BEEF-vdW run on ordered Cd₀.₆Hg₀.₄S in Imm2 (remark: without LO-TO splitting) finished: ω_max(Γ) = 266 cm-1
PET-MAD-S 1.6 (machine-learned potential) run on BaLiBiTe₃ in P2₁/m (remark: without LO-TO splitting) finished: ω_max(Γ) = 326 cm-1
MACE-MPA-0 (machine-learned potential) run on KAsTe₃ in Immm (remark: doubtful: it relaxed to a cell whose proportions differ from the given one's by over 8%; without LO-TO splitting) finished: ω_max(Γ) = 172 cm-1
HSE06 run on Ti3HfCN3 in P4/mmm (remark: without LO-TO splitting) finished: ω_max(Γ) = 737 cm-1
MACE-MPA-0 (machine-learned potential) run on ordered Zr₀.₅Ti₀.₅TaSi₂Ge₂ in Pmm2 (remark: without LO-TO splitting) finished: ω_max(Γ) = 339 cm-1
EAM (force field) run on Fe3Co3Pt4 in P3m1 (remark: without LO-TO splitting) finished: ω_max(Γ) = 310 cm-1
MACE-MPA-0 (machine-learned potential) run on Ca2AlSbO6 in Fm-3m (remark: without LO-TO splitting) finished: ω_max(Γ) = 821 cm-1
PBEsol run on MgNbFeAl in F-43m (remark: without LO-TO splitting) finished: ω_max(Γ) = 390 cm-1
PBEsol run on Ag₂MgSnSTe₃ in Cc (remark: without LO-TO splitting) finished: ω_max(Γ) = 329 cm-1
PET-OMat-S (machine-learned potential) run on Eu₆Pt₂Au in P3̄1m (remark: without LO-TO splitting) finished: ω_max(Γ) = 117 cm-1
PBEsol run on Rh3Au in Pm-3m (remark: without LO-TO splitting) finished: ω_max(Γ) = 216 cm-1
PET-OMat-S (machine-learned potential) run on Y₃Te₂Se₂ in C2/m (remark: without LO-TO splitting) finished: ω_max(Γ) = 187 cm-1
PET-OMAD-S (machine-learned potential) run on In3AlP2Sb2 in P3m1 (remark: without LO-TO splitting) finished: ω_max(Γ) = 401 cm-1
PET-MAD-S 1.6 (machine-learned potential) run on Hf₁₀Si₆C in P3̄1m (remark: without LO-TO splitting) finished: ω_max(Γ) = 518 cm-1
EAM (force field) run on CoCu2Al4 in R-3m (remark: doubtful: it relaxed to a cell whose proportions differ from the given one's by over 8%; without LO-TO splitting) finished: ω_max(Γ) = 292 cm-1
MACE-MPA-0 (machine-learned potential) run on BaCu2S2 in I4/mmm, +1.8% shear strain between [001] and [100] (remark: without LO-TO splitting) finished: ω_max(Γ) = 256 cm-1
vdW-DF-C09 run on LiNbSe3 in R-3 (remark: without LO-TO splitting) finished: ω_max(Γ) = 305 cm-1
rVV10 run on C₆H₆Ga₂F₂O₄ in P1̄ (remark: without LO-TO splitting) finished: ω_max(Γ) = 3334 cm-1
GFN1-xTB (tight binding) run on Sn₄CSi₃ in Amm2 (remark: without LO-TO splitting) finished: ω_max(Γ) = 518 cm-1
PBEsol run on CuAu-ordered Ga2PAs in P-4m2, -2% biaxial strain in the (001) plane (remark: without LO-TO splitting) finished: ω_max(Γ) = 354 cm-1
r²SCAN run on Zr₃ZnP in Cmcm (remark: doubtful: it relaxed to a cell whose proportions differ from the given one's by over 8%; without LO-TO splitting) finished: ω_max(Γ) = 432 cm-1
PET-MAD-S 1.6 (machine-learned potential) run on ZrGe₅As₈ in I4̄ (remark: without LO-TO splitting) finished: ω_max(Γ) = 269 cm-1
PBEsol+D3(BJ) run on Ca2PbCl6 in P-31m (remark: without LO-TO splitting) finished: ω_max(Γ) = 248 cm-1
PET-OMat-S (machine-learned potential) run on Fe₃Pd₄ in C2/m (remark: without LO-TO splitting) finished: ω_max(Γ) = 224 cm-1